{"formula": "gas-phase negative-ion formation process CuBr + e⁻ → Br⁻ + Cu", "xc": "ωB97M-V//ωB97X-D3(BJ)", "remark": "not checked against measurements", "thermochemical onset at 0 K [eV]": 0.03}
{"formula": "clean (010) face of orthorhombic NiSi (Pnma, shortest axis b)", "case": "Si atom (in H7NSi3; bonded to 2 H and N, and to Si and Ni of the surface) of reacted trisilylamine (split into H7NSi3 (on Ni and Si), H (on Si) and H (on Ni)), at a coverage of 0.89/nm²", "xc": "PBEsol ΔSCF on r2SCAN+rVV10 geometries", "remark": "its lab check passed, but had no case like this; the thin slab distorts; the surface is metastable, as it has a lower form; other products may be lower", "Si 2p3/2 core-level binding energy relative to EF (calibrated against one experimental peak) [eV]": 100.66, "ΔBE(Si 2p3/2) vs. the substrate peak [eV]": 0.90}
{"formula": "rutile TiO2 with 2 Al for Ti and 1 O vacancy in 16 formula units", "case": "lowest arrangement found, (001) film at 0% biaxial strain, space group Fmm2", "xc": "r2SCAN+rVV10", "remark": "not checked against measurements", "CN_eff(Ti)": 5.6, "maximum deviation of titanium from its ideal crystallographic position [Å]": 0.39, "maximum deviation of oxygen from its ideal crystallographic position [Å]": 0.18}
{"formula": "perovskite SrTiO3 with 1 La for Sr and 1 Al for Ti in 4 formula units", "case": "lowest arrangement found, (111) film at +2% biaxial strain, space group P1", "xc": "r2SCAN+rVV10", "remark": "not checked against measurements; for one orientation of the dopants", "mean aluminum–ligand distance [Å]": 1.940, "minimum first-shell bond length R_min of Al [Å]": 1.925, "CN_eff(Al)": 6, "maximum deviation of aluminum from its ideal crystallographic position [Å]": 0.02, "maximum deviation of oxygen from its ideal crystallographic position [Å]": 0.32}
{"formula": "unsupported 6-cation-layer HfO₂ (001) slab cleaved from the tetragonal P42/nmc phase", "case": "-1.5% biaxially strained bare slab, indexed to a 3.6 × 3.6 × 5.2 Å cell", "xc": "r2SCAN+rVV10", "remark": "the same calculation in HSE06 missed its lab check; the k-mesh can miss a band edge", "IE from the bulk valence band edge (two-face mean) [eV]": 8.30}
{"formula": "cubic W", "sg": "Im3̄m", "case": "compressed along the [110] axis, cell otherwise free to relax", "xc": "DFT (PBEsol)", "compressive Cauchy stress at a compressive strain of 0.8% [GPa]": 3.21, "compressive Cauchy stress at a compressive strain of 2% [GPa]": 8.18, "compressive Cauchy stress at a compressive strain of 4% [GPa]": 16.6, "compressive Cauchy stress at a compressive strain of 6% [GPa]": 25.0, "compressive Cauchy stress at a compressive strain of 8% [GPa]": 32.4, "compressive Cauchy stress at a compressive strain of 10% [GPa]": 37.8}
{"formula": "gas-phase dissociation Ga(NEt2)3⁻ → Ga(NEt2)2⁻ + NEt2", "xc": "ωB97M-V//ωB97X-D3(BJ)", "remark": "not checked against measurements", "D(0 K) [eV]": 1.54}
{"formula": "an intermediate of the gas-phase ligand exchange Cu(iPr-amd) + SiH3N(CH3)2 → Cu(N(CH3)2) + SiH3N(C(CH3)(NCH(CH3)2))(CH(CH3)2)", "case": "singlet, with both the old and the new bonds; iPr-amd: N,N'-diisopropylacetamidinate", "xc": "r2SCAN-D4//ωB97X-D3(BJ)", "remark": "not checked against measurements", "ΔH_298 with respect to the isolated reactants [kJ/mol]": -121.9}
{"formula": "4H-SiC (space group P6₃mc) with 0.781% of the Si atoms replaced by Sb (3.8×10²⁰ cm⁻³)", "case": "neutral dopant in a periodic supercell, hexagonal site with 4 C neighbors, undoped r2SCAN lattice parameters, 3m site symmetry, without SOC", "xc": "r2SCAN meta-GGA", "remark": "the same calculation in HSE06 missed its lab check; another form is close in energy, and other methods may prefer it", "calculated change in Eg with doping (host-like valence edge to host-like conduction edge) [eV]": -0.025}
{"formula": "gas-phase dissociative electron attachment e⁻ + MoOCl(OMe) → MoO(OMe)⁻ + Cl", "xc": "ωB97M-V//ωB97X-D3(BJ)", "remark": "not checked against measurements", "thermochemical onset at 0 K [eV]": 3.30}
{"formula": "wz-CoO(0001) with 5.7 bridging OH nm⁻², as a model of the native oxide on cobalt", "case": "reaction O-H* + Ru(dmbd)(CO)3 → O-Ru(CO)3(dmbd·H)* (Ru(dmbd)(CO)3 = tricarbonyl(2,3-dimethylbutadiene)ruthenium), surface cell area 1.40 nm², p = 10 Pa", "xc": "transition-state theory on HSE06-D3(BJ)//r2SCAN+rVV10", "remark": "r2SCAN+rVV10 missed its lab check on sticking probabilities; a lower path may exist; with estimated vibrations", "log10 k_fwd (k_fwd in s⁻¹, adsorbed reactant) at 250 °C": -4.6}
{"formula": "the gas-phase dissociative electron attachment e⁻ + Se(SiMe3)Cl → SeCl + SiMe3⁻", "xc": "PBE0-D3(BJ)//ωB97X-D3(BJ)", "remark": "not checked against measurements", "thermochemical onset at 0 K [eV]": 2.59}
{"formula": "bare α-Al2O3(0001)", "case": "band of the symmetric Si-C stretch of CH3 bonded to Si (mixed with the motion of the slab's own bonds; one mode per cell) at the reacting site after the step SiMe3(NMe2) → SiMe3* + NMe2*, 1.4 nm² cell", "xc": "rev-vdW-DF2", "remark": "such values missed their lab check in r2SCAN+rVV10; the product may have lower forms", "harmonic frequency [cm-1]": 641}
{"formula": "reaction B(OH)₂(g) → B(OH)(g) + OH(g)", "xc": "PBE0-D3(BJ)//ωB97X-D3(BJ)", "remark": "not checked against measurements", "BDE(0 K) [eV]": 4.38}
{"formula": "Al(Me-amd)(C₂H₅)₂ on IrAl(110) terminated by both Al and Ir", "case": "Me-amd: N,N'-dimethylacetamidinate", "xc": "detailed balance with unit sticking on rev-vdW-DF2", "remark": "this method missed its lab check on binding energies", "desorption rate constant at 200 °C, log10(k/s⁻¹)": 0.2, "desorption rate constant at 300 °C, log10(k/s⁻¹)": 4.0, "desorption rate constant at 400 °C, log10(k/s⁻¹)": 6.6}
{"formula": "Mg impurity at the (112̄1) symmetric tilt boundary with [11̄00] tilt axis in hexagonal close-packed Ru", "case": "1 solute atom per 0.84 nm²", "xc": "RPBE", "remark": "only its sign in r2SCAN was checked against measurements", "Rice-Wang ΔW_sep per solute, most favorable free-surface site on either side of the fracture (< 0 embrittling) [eV]": -1.53}